Computed values

* gaseous TiCl(OMe)3⁺, doublet, cation of: chlorotrimethoxotitanium: ωB97X-D3(BJ) largest O-Ti-O angle 115 degrees
* the gas-phase reaction AlH2(CH3CH(CH3)O) → AlH2(CH3CHO) + CH3: a collision-limit estimate on r²SCAN-D4//PBE0-D3(BJ) with Lindemann falloff (remark: not checked against measurements) log10 of an upper bound on the rate constant in s⁻¹ (300 °C, in 100 Pa of N2) -9.2
* HfCl4 on the bare (111) surface of bixbyite Y2O3, coverage 0.52 per nm², reacted: split into HfCl3 (on O and Y) and Cl (on Y), 1 Hf-Cl bond opened: HSE06-D3//r²SCAN+rVV10 (remark: not checked against measurements; other products may be lower) reactive adsorption energy from the gas (negative if exothermic) -5.76 eV
* the aqueous cleavage of the Si-Ge bond of Si(GeH3)(OH)2-GeH3 (a cluster model of SiGe) by NH3, 3 further explicit waters, etchant at 1 mol/L, associative path: LC-ωPBE-D3(BJ)/SMD//B3LYP-D4 (remark: this method missed its lab check; in ωB97M-V/SMD it lies below a neighboring minimum, so is no barrier from that side; the vibrations don't confirm a saddle) Gibbs energy of the second transition state relative to the separated reactants (Si-Ge breaks, 25 °C) 86.1 kJ/mol
* bare Ag(111), ordered monolayer of the thiol C6H6S (R-SH → RS* + ½ H2, R = phenyl), 3.97 molecules per nm², 2 per cell: BEEF-vdW on rev-vdW-DF2 geometries (remark: not checked against measurements) work function of the uncoated surface 4.67 eV
* beta-Si3N4, substitutional H impurity at the N site, threefold-axis N (2c) replaced by H at 1x10^20 cm^-3, charge-neutral, relaxed away from the ideal substitutional position: PBEsol (partly with r²SCAN force constants) + T-matrix and Boltzmann transport (remark: the same calculation in r2SCAN missed its lab check; this method makes the pure crystal's conductivity far too high; rough, as an atom is too loosely held to be harmonic) mean phonon-defect scattering rate from the mass change alone (2 THz) 0.031 ns⁻¹, mean phonon-defect scattering rate from the mass change alone (3 THz) 0.19 ns⁻¹, mean phonon-defect scattering rate from the mass change alone (4 THz) 0.36 ns⁻¹, mean phonon-defect scattering rate from the mass change alone (6 THz) 2.2 ns⁻¹, mean phonon-defect scattering rate from the mass change alone (8 THz) 11 ns⁻¹, mean phonon-defect scattering rate from the mass change alone (12 THz) 25 ns⁻¹
* intermediate in the aqueous cleavage of the Zn-O bond of Zn(OH)(H2O)2-OSn(OH)3 (a cluster model of an oxide of In, Ga, Zn or Sn, such as IGZO or ITO) by H3PO4, 3 further explicit waters, etchant at 1 mol/L, a path on which the metal first binds the new group; at this point: with the bond whole and a new group other than water on the metal: ωB97M-V/SMD//B3LYP-D4 Zn-O Wiberg bond order (bond to the leaving group) 0.12, intrinsic atomic orbital charge on the central Zn 1.57 e, intrinsic atomic orbital charge on the leaving O -0.95 e
* low-density non-crystalline InGaZnO4 (mass density 5.53 g/cm³), O atom (neighbours Ga at 1.82 Å (which has 4 O), In at 2.14 Å (4 O), In at 2.19 Å (6 O); 2.94 Å from the defect) at an O vacancy holding two H (charge 0; as two H on metals; the missing O was bonded to 2 In and 2 Zn; nearest metals In at 2.0 Å, Zn at 2.2 Å, In at 2.3 Å, Zn at 2.5 Å and Zn at 3.5 Å): r2SCAN (remark: not checked against measurements; a learned potential made the glass; with the core hole its sign may differ) initial-state O 1s binding-energy shift (relative to its element's mean in the defect-free film) -0.24 eV, initial-state O 1s binding-energy shift (relative to the same atom without the defect) -0.49 eV
* an isolated pair of neutral Rb and Hf atoms, lowest electronic state found: scalar-relativistic r²SCAN energy of the next electron configuration found above the lowest (0.9 Å apart) 0.87 eV, energy of the next electron configuration found above the lowest (1 Å apart) 0.36 eV, energy of the next electron configuration found above the lowest (1.1 Å apart) 0.10 eV, energy of the next electron configuration found above the lowest (1.2 Å apart) 0.57 eV, energy of the next electron configuration found above the lowest (1.3 Å apart) 0.06 eV, energy of the next electron configuration found above the lowest (1.4 Å apart) 0.46 eV
* Zr2InC MAX phase (space group P63/mmc), r2SCAN structure: r²SCAN + Boltzmann transport with a constant mean free path (remark: this method missed its lab check; the mean Hall coefficient's sign depends on the scattering that is assumed; the bands' parts of the mean Hall coefficient nearly cancel, so unequal scattering could change even its sign; so anisotropic that a polycrystal's value can lie far from the mean) ordinary weak-field Hall coefficient at 295 K (negative if electron-like) (field along a) -0.218 ×10⁻¹⁰ m³/C, ordinary weak-field Hall coefficient at 295 K (negative if electron-like) (field along c) 4.27 ×10⁻¹⁰ m³/C, ordinary weak-field Hall coefficient at 295 K (negative if electron-like) (averaged over directions) 1.28 ×10⁻¹⁰ m³/C
* the reaction Ir(C2H4)2(Cp)* + O* → Ir(cyclo[CCHCHCHCH])(C2H4)2* + OH* on Ir(111): harmonic transition-state theory on optB88-vdW//rev-vdW-DF2 (remark: the same calculation in rev-vdW-DF2 missed its lab check on barriers; a lower path, on which other bonds change too, may exist) log10 of the forward rate constant in s⁻¹ (200 °C, per site at unit coverages) 6.5, log10 of the forward rate constant in s⁻¹ (300 °C, per site at unit coverages) 7.6, log10 of the forward rate constant in s⁻¹ (400 °C, per site at unit coverages) 8.4, log10 of the backward rate constant in s⁻¹ (300 °C, per site at unit coverages) -11.7
* gaseous SiHFClBr, name: bromochlorofluorosilane: ωB97X-D3(BJ) Br-Si-H angle 111 degrees, Cl-Si-F angle 108 degrees, Cl-Si-H angle 110 degrees, F-Si-H angle 109 degrees
* AuMg3 (space group P63cm), relaxed using the r2SCAN functional: PBEsol mean Fermi velocity 9.26 ×10⁵ m/s
* aqueous-phase Si-H cleavage reaction between HF and the SiH(GeH3)2-H cluster representing SiGe, associative pathway, 3 additional explicit waters, etchant concentration 1 mol/L: LC-ωPBE-D3(BJ)/SMD//B3LYP-D4 (remark: this method missed its lab check) Gibbs energy barrier at 25 °C (largest rise from the reactants or any minimum reached first) 88.7 kJ/mol, log10 of the Eyring rate per bond in s⁻¹ (25 °C, 1 mol/L of etchant) -2.8
* single Rh atom on suspended single-layer 1H-MoS2 with one V_S in the top face, relaxed adsorption geometry, approach from above: r²SCAN+rVV10 (remark: this method missed its lab check) height above the sheet's mid-plane 1.87 Å
* adsorbed MoO2(C2H5)F on Mo(110): rev-vdW-DF2 (remark: some starts fell apart, so it may be short-lived) net Bader charge on the adsorbate -2.06 e, work function change on adsorption (one adsorbate per 1.12 nm²) -0.05 eV, highest harmonic wavenumber of the adsorbate 3002 cm-1
* SiO2/GaN structure with polar interfaces, O atom (bonded to 2 Si at 1.63 to 1.65 Å with an angle of 140°; 3.2 Å from the defect's centre; 2.3 Å into the amorphous SiO2 from the interface at the Ga face (0001) of GaN) at an O vacancy (charge 0; 4.4 Å into the amorphous SiO2 from the interface at the Ga face (0001) of GaN) in a stack: r²SCAN ΔSCF on HSE06 geometries (remark: atoms' shifts narrowly missed their lab check; one small model of the interface) core-level O 1s binding-energy shift (relative to the mean line inside the amorphous SiO2 without the defect) -0.43 eV
* dissociative ionization of gaseous SiH2(NH2) to SiH2⁺ + NH2 + 2e⁻ by electron impact: CCSD(T)//ωB97X-D3(BJ) (remark: not checked against measurements) thermochemical threshold energy at 0 K 12.51 eV
* one Zr atom on free-standing graphene with a divacancy whose 4 rim atoms are replaced by N, where it lands: r²SCAN+rVV10 (remark: this method missed its lab check) distance from the sheet's mid-plane 0.92 Å
* alpha-quartz SiO2, O-site vacancy, charge +1, spin 1/2, about C1 symmetry, nucleus: O with 2 Si at 1.61 to 1.62 Å, 1.62 Å from the atom with the most spin, the highest in isotropic coupling's size of 3 such: DD-PBE0 on HSE06 geometries (remark: this charge is never the stable one) isotropic ¹⁷O hyperfine coupling a -94.1 MHz, axial ¹⁷O hyperfine coupling b (A∥ = a + 2b) -8.14 MHz, quadrupole coupling eQVzz/h of ¹⁷O -5.47 MHz, net spin on the atom (in its Voronoi cell) 0.059 electrons
* 4H-SiC (P63mc) doped with bismuth to 3.0×10²¹ cm⁻³ (6.25% of the carbon sites), dopants: neutral and periodic, site: hexagonal, neighbors: 4 Si, lattice: undoped r2SCAN, site symmetry: 3m, SOC: off: HSE06 on r²SCAN geometries (remark: not checked against measurements; another form is close in energy, and other methods may prefer it; the valence band edge is ill-defined) calculated mean energy of the second-lowest majority-spin Bi p level in the gap (above the valence band edge) 1.75 eV, calculated bottom of the second-lowest majority-spin Bi p level in the gap (above the valence band edge) 1.73 eV, calculated top of the second-lowest majority-spin Bi p level in the gap (above the valence band edge) 1.78 eV, filling of the second-lowest majority-spin Bi p level in the gap 100 %, share on Bi of the second-lowest majority-spin Bi p level in the gap 42 %
* Cl adatom on a freestanding MoSi2N4 monolayer: HSE06 most stable charge with Fermi level in mid gap -1 e, highest stable charge 0.00 e, lowest stable charge -1 e
* clean Si(100) (p(2×2), buckled dimers), one impact of a neutral 25 eV Ar atom, θ_i = 0° from the normal, aim point 0.1 Å off the topmost Si, impact parameter b = 0.10 Å (top Si) and 1.82 Å (Si, 1.4 Å deep), T_slab = 0 K: r²SCAN molecular dynamics (remark: not checked against measurements; one trajectory, not a mean) kinetic energy of the reflected Ar 0.88 eV, share of its energy that the reflected Ar keeps 3.5 %, exit angle of the reflected Ar (from the normal) 22 degrees, scattering angle of the reflected Ar (from its incident direction) 158 degrees
* aqueous Ge–Si cleavage reaction between OH⁻ and Ge(OSiH3)2(SiH3)-SiH3 (a molecular model of SiGe with a native oxide overlayer), associative pathway, 3 additional explicit waters, etchant concentration 1 mol/L: LC-ωPBE-D3(BJ)/SMD//B3LYP-D4 (remark: this method missed its lab check) Gibbs energy of the reactant complex relative to the separated reactants (25 °C) 32.2 kJ/mol, Gibbs energy of the first transition state relative to the separated reactants (Ge-O forms and H transfer, 25 °C) 35.3 kJ/mol, Gibbs energy of the first intermediate relative to the separated reactants (adduct, 25 °C) 4.0 kJ/mol, Gibbs energy of the second intermediate relative to the separated reactants (with the bond broken and a new group on the center, 25 °C) 84.2 kJ/mol, Gibbs energy of the third transition state relative to the separated reactants (H transfer, 25 °C) 81.5 kJ/mol, Gibbs energy of the product complex relative to the separated reactants (25 °C) -17.6 kJ/mol